crystal & space group & functional & result \\
\hline
PbHfO3 & Pbam & r²SCAN & energy of formation -2.76 eV/atom \\
BaISb & P2$_{1}$/m, No. 11 & HSE06+D3 & energy of formation -1.54 eV/atom \\
Al$_{2}$KTe$_{4}$Tl & I-4, No. 82 & r²SCAN & density 4.70 g/cm³; energy above competing phases 53 meV/atom; cohesive energy 3.11 eV/atom \\
C$_{2}$LuRh & Amm2, No. 38 & r²SCAN & bulk modulus 170 GPa \\